## Pb3Si5 [C222]
PET-MAD-S 1.6 (machine-learned potential) results
enthalpy of formation: 0.4 eV atom⁻¹

## ScVF6 [P-31m]
DFT-r2SCAN results
remark: doubtful: it includes the strain energy of another functional's geometry
enthalpy of formation: -3.5 eV atom⁻¹

## Sr2HfTiO6 [P4/mcc]
DFT-PBEsol results
enthalpy of formation: -3.4 eV atom⁻¹

## PdNiGeSi [P4mm]
DFT-PBEsol results
enthalpy of formation: -0.4 eV atom⁻¹

## Cs2Sn2PtS4 [Fmmm]
SCAN results
remark: doubtful: it includes the strain energy of another functional's geometry
enthalpy of formation: -0.7 eV atom⁻¹

## L21 MnNi2Si
PET-OMat-S (machine-learned potential) results
enthalpy of formation: -0.4 eV atom⁻¹

## Fe2CoPt [P2/m]
PET-OMat-S (machine-learned potential) results
enthalpy of formation: -0.1 eV atom⁻¹

## SbAgO3 [Fd-3m]
DFT-PBE results
remark: doubtful: it includes the strain energy of another functional's geometry
enthalpy of formation: -0.8 eV atom⁻¹

## CdSiSb2 [R3m]
MACE-MPA-0 (machine-learned potential) results
remark: doubtful: it includes the strain energy of another functional's geometry
enthalpy of formation: 0.1 eV atom⁻¹

## In5P2As3 [Imm2]
DFT-PBE results
enthalpy of formation: -0.2 eV atom⁻¹

## HfTiMoN3 [P3m1]
RPBE results
enthalpy of formation: -1.2 eV atom⁻¹

## Na4ReN2S [P4/mmm]
DFT (LDA) results
remark: doubtful: it includes the strain energy of another functional's geometry
enthalpy of formation: -0.7 eV atom⁻¹

## Sr2Hg4CdAl [R-3m]
DFT-PBE results
enthalpy of formation: -0.3 eV atom⁻¹

## MnPd2Sb [P4/mmm], magnetic ordering: ferromagnetic
rSCAN results
enthalpy of formation: -0.4 eV atom⁻¹

## NaBiS2 [Cmmm]
PET-OMAD-S (machine-learned potential) results
enthalpy of formation: -0.8 eV atom⁻¹

## Ga7PAs5Sb [R3m]
DFT (LDA) results
enthalpy of formation: -0.3 eV atom⁻¹

## HfSi7C8 [P3m1]
PET-OMAD-S (machine-learned potential) results
enthalpy of formation: -0.2 eV atom⁻¹

## Cu2GeHfO4 [P-3m1]
DFT-r2SCAN results
enthalpy of formation: -1.4 eV atom⁻¹

## MgO [P6_3mc]
TPSS results
enthalpy of formation: -2.7 eV atom⁻¹
experiment: MgO (periclase, Fm-3m): formation enthalpy = -601.24 kJ/mol (298.15 K)

## TiNiCu2Al8 [P422]
SevenNet-0 (machine-learned potential) results
remark: doubtful: it relaxed to a cell whose proportions differ from the given one's by over 8%
enthalpy of formation: -0.2 eV atom⁻¹

## PdNiGe2 [Pmn2_1]
LAK results
remark: doubtful: it includes the strain energy of another functional's geometry
enthalpy of formation: -0.1 eV atom⁻¹

## PbGeCO [P3m1]
DFT (LDA) results
enthalpy of formation: -0.1 eV atom⁻¹

## Ni4AgPdSn2 [R3m]
DFT-PBEsol results
enthalpy of formation: -0.1 eV atom⁻¹

## InAgO [P-42m]
DFT-r2SCAN results
remark: doubtful: it includes the strain energy of another functional's geometry
enthalpy of formation: -0.3 eV atom⁻¹

## In2GaSb2Bi [Imm2]
DFT-PBEsol results
enthalpy of formation: 0.0 eV atom⁻¹

## In3GaSe4 [P3m1]
PBE+D3 results
remark: doubtful: it includes the strain energy of another functional's geometry
enthalpy of formation: -0.5 eV atom⁻¹

## Ba3SrBi2O9 [P-3m1]
DFT-PBEsol results
enthalpy of formation: -2.1 eV atom⁻¹

## B5NP2As2 [R3m]
MACE-MPA-0 (machine-learned potential) results
enthalpy of formation: -0.1 eV atom⁻¹

## cubic PbHfO3 [Pm-3m], started as Pmmm
DFT-r2SCAN results
remark: doubtful: it includes the strain energy of another functional's geometry
enthalpy of formation: -2.7 eV atom⁻¹

## PbRu3O8 [Cmmm]
DFT-r2SCAN results
remark: doubtful: it includes the strain energy of another functional's geometry
enthalpy of formation: -1.1 eV atom⁻¹

## Sr2CaZr2O7 [I4mm]
MACE-MPA-0+D3(BJ) (machine-learned potential) results
enthalpy of formation: -3.3 eV atom⁻¹

## TaWO4 [Pmmm]
DFT-PBEsol results
enthalpy of formation: -2.3 eV atom⁻¹